First-principles data

| compound | space group | system | method | remark | result |
|---|---|---|---|---|---|
| CuInS5Zn3 | P1 | - | r2SCAN | - | lattice constant a 6.321 Å; lattice parameter b 6.657 Å; lattice constant c 10.17 Å |
| Au4InBi | Cmcm | - | r2SCAN | doubtful | N(E) within ~0.4 eV of EF 0.373 states/eV per atom |
| In5GaP3As3 | Pmm2 | Ge substituting for P (site 3 of 3), 1 in 6 | LDA | doubtful: it includes the strain energy of another functional's geometry | substitutional energy 1.21 eV |
| TiTa2Mo3 | P4/mmm | (110) surface, 9.0 Å film | r2SCAN | - | surface energy per unit area 2.59 J m⁻² |